First-principles data

## adsorbate-free Cu(111), surface Cu atom (bonded to H and 9 Cu, and to Al of the adsorbate; 0.1 Å above the adsorbate-free surface's top heavy atom; one of 2 alike) beside reacted AlH3(NMe3) (split into C3H11AlN (on Cu) and H (on Cu)), surface coverage 1.14 nm⁻²
r²SCAN+rVV10 results
remark: other products may be lower
d_Cu-H: 1.63 angstrom
min. Cu-Cu bond distance: 2.48 angstrom
d_max(Cu–Cu): 2.61 angstrom
substrate–adsorbate bond distance d(Cu–Al): 2.44 angstrom